With WC, we obtain for O incorporated on the N sublattice in θ-TaN (12.5% O-doped) a mean density of states in a window of roughly ±0.4 eV centred on E$_{F}$ of 0.172 states/eV per atom. Calculations on a neutral Ge vacancy in Ge2SiC in P-4m2 (32-atom cell) with GFN1-xTB (tight binding) yield a mean density of states in a window of roughly ±0.4 eV centred on E$_{F}$ of 0.240 states/eV per atom. With r²SCAN, we obtain for Zn substituting for Si (site 2 of 2) in Pd2Si in P31m (1 in 9) a mean density of states in a window of roughly ±0.4 eV centred on E$_{F}$ of 0.284 states/eV per atom. Calculations on Co$_{2}$NiSi$_{6}$ in P$\bar{3}$m1 with GGA-PBEsol yield a mean density of states in a window of roughly ±0.4 eV centred on E$_{F}$ of 0.233 states/eV per atom. Calculations on Zn incorporated on the Al sublattice in Cu$_{3}$Al in P2$_{1}$/m (12.5% Zn-doped) with GGA-PBEsol yield a mean density of states in a window of roughly ±0.4 eV centred on E$_{F}$ of 0.285 states/eV per atom. Calculations on a neutral P vacancy defect in Hf$_{2}$Si$_{2}$PI in P4mm (simulation box of 24 atoms) with GGA-PBE yield a mean density of states in a window of roughly ±0.4 eV centred on E$_{F}$ of 0.376 states/eV per atom. With GFN1-xTB (tight binding), we obtain for a neutral C vacancy defect (site 2 of 2) in Si$_{3}$C$_{2}$ in R$\bar{3}$m (simulation box of 40 atoms) a mean density of states in a window of roughly ±0.4 eV centred on E$_{F}$ of 0.238 states/eV per atom. Calculations on the neutral S self-interstitial in ZrMoS$_{3}$Te in P3m1 (simulation box of 24 atoms) with PBE+D3(BJ) (remark: doubtful: the average over energy may be far from the value at the Fermi level itself, and can even change the other way) yield a mean density of states in a window of roughly ±0.4 eV centred on E$_{F}$ of 0.417 states/eV per atom. With GGA-PBEsol, we obtain for TiSi$_{2}$ in C2/c a mean density of states in a window of roughly ±0.4 eV centred on E$_{F}$ of 0.284 states/eV per atom. With r²SCAN, we obtain for a neutral Sn vacancy defect (3-fold site) in Sn$_{2}$CGe in R3m (simulation box of 28 atoms) a mean density of states in a window of roughly ±0.4 eV centred on E$_{F}$ of 0.270 states/eV per atom. Calculations on Ga incorporated on the Ni sublattice (next to 2 Cu and 6 Sn) in Ni$_{2}$AuCuSn$_{4}$ in P2/m (1 in every 8 substituted) with GGA-PBEsol yield a mean density of states in a window of roughly ±0.4 eV centred on E$_{F}$ of 0.404 states/eV per atom. With GGA-PBEsol, we obtain for Sb incorporated on the Mo sublattice (site 2 of 2) in MoAs in P6$_{3}$/mmc (1 in every 16 substituted) a mean density of states in a window of roughly ±0.4 eV centred on E$_{F}$ of 0.491 states/eV per atom. Calculations on Li incorporated on the Ge sublattice in MgGePb$_{2}$N$_{4}$ in I$\bar{4}$ (1 in every 4 substituted) with GGA-PBEsol yield a mean density of states in a window of roughly ±0.4 eV centred on E$_{F}$ of 0.231 states/eV per atom. With GGA-PBE, we obtain for ZrGe$_{2}$ in P2$_{1}$/m a mean density of states in a window of roughly ±0.4 eV centred on E$_{F}$ of 0.272 states/eV per atom. Calculations on Hf$_{2}$Au$_{3}$In$_{3}$ in P$\bar{4}$m2 with r²SCAN yield a mean density of states in a window of roughly ±0.4 eV centred on E$_{F}$ of 0.533 states/eV per atom. With GFN1-xTB (tight binding), we obtain for GeC$_{3}$Si$_{12}$ in Pm a mean density of states in a window of roughly ±0.4 eV centred on E$_{F}$ of 0.159 states/eV per atom, a Voigt–Reuss–Hill shear modulus of 48.83 GPa, an isotropic Young's modulus in the Voigt–Reuss–Hill (VRH) scheme of 125.4 GPa, a frequency of the highest optical mode at Γ in the computed cell of 733.5 cm⁻¹ and an alloy formation enthalpy from the R3m parent compounds GeSi$_{3}$ and CSi$_{3}$ of 9.183 meV atom⁻¹. Calculations on Zr substituting for Ta (3-fold site) in Ta3AlC2 in P63/mmc (5.56% Zr) with GGA-PBEsol yield a mean density of states in a window of roughly ±0.4 eV centred on E$_{F}$ of 0.237 states/eV per atom. With GGA-PBE, we obtain for Sn substituting for Ge in NaAlGe in P4/nmm (1 in 8) a mean density of states in a window of roughly ±0.4 eV centred on E$_{F}$ of 0.174 states/eV per atom. With r²SCAN, we obtain for Sn$_{3}$Si$_{7}$C$_{2}$ in Cm a mean density of states in a window of roughly ±0.4 eV centred on E$_{F}$ of 0.226 states/eV per atom. With PW91, we obtain for In incorporated on the Ir sublattice in Ir$_{2}$Pd in I4/mmm (1 in every 18 substituted) a mean density of states in a window of roughly ±0.4 eV centred on E$_{F}$ of 1.194 states/eV per atom. Calculations on face-centered cubic Al with GGA-PBEsol yield a mean density of states in a window of roughly ±0.4 eV centred on E$_{F}$ of 0.412 states/eV per atom. With optB88-vdW, we obtain for Sn$_{2}$S$_{2}$SeTe in P3m1 a mean density of states in a window of roughly ±0.4 eV centred on E$_{F}$ of 0.287 states/eV per atom. With LDA, we obtain for ZrGaH$_{3}$ in C2/c a mean density of states in a window of roughly ±0.4 eV centred on E$_{F}$ of 0.210 states/eV per atom. Calculations on a neutral Li vacancy defect (13-fold site) in Li$_{2}$Si in R$\bar{3}$m (simulation box of 24 atoms) with r²SCAN yield a mean density of states in a window of roughly ±0.4 eV centred on E$_{F}$ of 0.175 states/eV per atom. Calculations on a neutral Ti vacancy defect (site 1 of 2) in WTi$_{2}$VO$_{8}$ in Cmm2 (simulation box of 24 atoms) with GGA-PBE yield a mean density of states in a window of roughly ±0.4 eV centred on E$_{F}$ of 0.242 states/eV per atom, a spin polarization near the Fermi level of 59.70 %, a total spin magnetic moment of the cell of 1.999 Bohr magnetons and a highest spin moment of any atom of 1.119 Bohr magnetons. With r2SCAN+D3(BJ), we obtain for neutral W on the Ta site in TaWS$_{3}$Se in P3m1 (simulation box of 24 atoms) (remark: doubtful) a mean density of states in a window of roughly ±0.4 eV centred on E$_{F}$ of 0.245 states/eV per atom. Calculations on Bi substituting for Sn (site 1 of 3) in SiSn in P3m1 (1 in 12) with GGA-PBE (remark: doubtful) yield a mean density of states in a window of roughly ±0.4 eV centred on E$_{F}$ of 0.244 states/eV per atom. With revTPSS, we obtain for Cd incorporated on the Ga sublattice (next to 1 As and 3 Sb) in InGa$_{2}$SbAs$_{2}$ in P3m1 (12.5% Cd-doped) a mean density of states in a window of roughly ±0.4 eV centred on E$_{F}$ of 0.117 states/eV per atom. Calculations on W substituting for Hf (site 3 of 3) in Hf5C2N3 in C2/m (6.67% W) with GGA-PBE yield a mean density of states in a window of roughly ±0.4 eV centred on E$_{F}$ of 0.237 states/eV per atom. With GGA-PBEsol, we obtain for HfZr$_{5}$CN$_{5}$ in Cm a mean density of states in a window of roughly ±0.4 eV centred on E$_{F}$ of 0.292 states/eV per atom and an alloy formation enthalpy from the C2/m parent compounds Hf$_{6}$CN$_{5}$ and Zr$_{6}$CN$_{5}$ of -3.520 meV atom⁻¹. Calculations on PtHg$_{4}$ in Im$\bar{3}$m with GGA-PBE yield a mean density of states in a window of roughly ±0.4 eV centred on E$_{F}$ of 0.089 states/eV per atom. With GGA-PBEsol, we obtain for Hf$_{4}$CN$_{3}$ in Cmmm a mean density of states in a window of roughly ±0.4 eV centred on E$_{F}$ of 0.250 states/eV per atom.